Y2Sc3GaN6(100) surface (C2/m), 13.7 Å film by HSE06 → surface energy 0.9 J/m2
PtBr2I2 (C2/m) by r²SCAN+D3(BJ) → lattice constant a 8.309 Å, lattice constant b 9.108 Å, lattice constant c 3.973 Å
TiNbGaC (P-6m2), neutral antisite Ti on the Nb sublattice, 32-atom cell by HSE06 → density of states within about 0.4 eV of the Fermi level 0.243 states/eV per atom
Ir3Si(101) surface (I4/mcm), 6.6 Å film by r²SCAN+SOC → density of states within about 0.2 eV of the Fermi level 0.777 states/eV per atom
IrNiO4, (010) surface slab, about 12 Å thick ({110} on the underlying tetragonal axes), with S for the outermost O by HSE06 → calculated band gap 0.0 eV
LaNiSi2, (11-20) surface slab, about 8 Å thick (on the ordered crystal's own axes), with Y for the outermost La by PBEsol → mean distance to the nearest neighbour 2.468 Å, height between the outermost atoms 5.933 Å, distance from a replaced site to the nearest atom of the rest of the film 2.891 Å
Hf2PdNi3Al2 (P-4m2), neutral Al-on-Hf antisite, 32-atom cell by PBEsol → density of states within about 0.4 eV of the Fermi level 0.595 states/eV per atom
W4Mo2C3 (Cm) by r²SCAN → density of states within about 0.2 eV of the Fermi level 0.573 states/eV per atom
Hg8N4I3Cl (P-3m1) by PBEsol → volume 27 Å³/atom
MnS2 (manganese disulfide) (P63mc), nanosheet, 4 layers by rev-vdW-DF2 → density of states within about 0.2 eV of the Fermi level 0.462 states/eV per atom, spin polarisation near the Fermi level -15.20 %, largest spin moment on one atom 2.723 μB
CaLa2ZrO6(10-10) surface (R-3), 6.9 Å film by PBEsol → surface energy 1.0 J/m2
Ti3B4 (C2/m), Sn substituting for Ti (7-fold site), 1 in 15 by r²SCAN → substitution energy 3.9 eV
tetragonal dichromium boride, Te substituting for B, 1 in 8 by HSE06 → density of states within about 0.4 eV of the Fermi level 0.453 states/eV per atom
Zn4Si3GeO12 (P-1) by r²SCAN → volume 9 Å³/atom
MnCo3Ga4 (P4/mmm) by r²SCAN (remark: doubtful) → lattice constant a 2.887 Å, lattice constant c 11.70 Å
InSbTe2 (R-3m), Bi substituting for Te, 25% Bi by r²SCAN → lattice constant a 4.391 Å, lattice constant c 23.32 Å, mean distance from the doped site to its 6 nearest neighbours 3.210 Å, change in volume per atom 1.175 %
RbSnCl3 (rubidium tin trichloride) (Amm2) by MS0 → calculated smallest direct gap 0.897 eV
K2WO3S (C2/m) by HSE06 → calculated widest gap near the Fermi level 4.736 eV, calculated gap between filled and empty levels 4.736 eV
Ba3Se2Po (P-3m1), (11-20) surface, 9.5 Å film by PBEsol → surface energy 0.6 J/m2
TiTaWMo (F-43m), neutral Ti-on-W antisite, 32-atom cell by r²SCAN → mean outward shift of the defect site's first shell of neighbours 0.029 Å, largest shift of a host atom 0.042 Å
Ba4MnTaO8 (Cmmm), neutral Ba vacancy (site 1 of 2), 28-atom cell by PBEsol (remark: doubtful: the cell isn't fully relaxed) → calculated widest gap near the Fermi level 0.274 eV, calculated gap between filled and empty levels 0.274 eV
Cu2ZnO4 (I41/amd), Ga substituting for Zn, 1 in 4 by PBEsol (remark: not the ground state; doubtful: the moment doesn't fit the electron count, so bands are partly filled on this k-mesh) → density of states within about 0.4 eV of the Fermi level 0.494 states/eV per atom, spin polarisation near the Fermi level 2.38 %, net spin moment of the cell 13.97 μB, largest spin moment on one atom 0.876 μB
BaPtZnIn(11-20) surface (R3m), 4.5 Å film by vdW-DF3-opt2 → work function 3.0 eV
Ti5In4, (110) film, about 7 Å thick, with Sn for the outermost In by r²SCAN → work function 4.3 eV
stannite Cu2HgSnSe4 (I-42m), Cr substituting for Cu, 1 in 8 by r²SCAN+rVV10 (remark: doubtful: the moment doesn't fit the electron count, so bands are partly filled on this k-mesh) → net spin moment of the cell 4.63 μB, largest spin moment on one atom 3.842 μB
MgPb3S3Se(010) surface (Cm), 10.2 Å film by LDA → electron affinity 4.2 eV
Hg2Zn4SeTe5 (P3m1), Sb substituting for Zn (site 1 of 4), 1 in 12 by LDA (remark: doubtful: it includes the strain energy of another functional's geometry) → substitution energy 2.3 eV
Zr2VNi3 (R-3m), neutral antisite Zr on the vanadium sublattice, 24-atom cell, from the pure elements by PET-OMat-S (machine-learned potential) → formation energy 0.4 eV
monoclinic Ga2S3 (Cc), Cd substituting for Ga (site 2 of 2), 1 in 12 by PBEsol → substitution energy 1.3 eV
Ti4Pd(001) surface (I4/mmm), 8.5 Å film by MS-PBEl → density of states within about 0.2 eV of the Fermi level 1.052 states/eV per atom
NbPt3 (Pmmn), Au substituting for Pt (site 2 of 2), 1 in 24 by MACE-MPA-0 (machine-learned potential) → substitution energy 0.9 eV
YPdNiIn (F-43m) by r²SCAN → lattice constant a 6.620 Å, density 8.444 g/cm³, mean distance to the nearest neighbour 2.867 Å, shortest distance between two atoms 2.867 Å